Computed values

corundum-type V2O3(10-11) surface (space group R-3c), 4.0 Å thick film
functional: DFT (r2SCAN)
net magnetization: 0.40 μB/atom

Mn2Ga2Si (manganese gallium silicide) (space group P-3m1)
functional: hybrid DFT (HSE06)
net magnetization: 1.13 μB/atom

Al2VO5 (space group Cmcm)
functional: DFT (r2SCAN)
net magnetization: 0.12 μB/atom

RhAgP2O8 (space group C2/m)
functional: hybrid DFT (HSE06)
net magnetization: 0.00 μB/atom